Calculated properties

r2SCAN+rVV10 run on freestanding HfO2 membrane with (001) faces and 2 cation layers, derived from the polar oIII polymorph (Pca2_1), [001] polar axis, fluorine replacing oxygen 2 for 1, 2 O replaced per 26 Å² on each face, face polarity from the unrelaxed cut (remark: not checked against measurements; the film left that phase as it relaxed, and what it became depends on the search) finished: excess stress per face along the cell's 5.01 Å edge (positive if tensile) = -0.49 N/m, excess stress per face perpendicular to the cell's 5.01 Å edge (positive if tensile) = -1.60 N/m, magnitude of the shear excess stress per face along the cell's 5.01 Å edge = 0.01 N/m